First-principles data

| Formula | Case | Theory | Remark | Defect level (+3/+2) above EV of 4H-SiC [eV] | Defect level (+2/+1) above EV of 4H-SiC [eV] |
|---|---|---|---|---|---|
| substitutional silicon defect (Si_C) near the SiO2-on-SiC interface (4H polytype, (1-100) plane) | interface 2, 2.1 Å deep in SiC (4H polytype), site with Si coordination number 4 | HISS | one site in one model; a metastable level in HSE06; includes a wider rearrangement of the stack; its depth differs with its charge; the same calculation in HSE06 missed its lab check | 0.17 | 1.41 |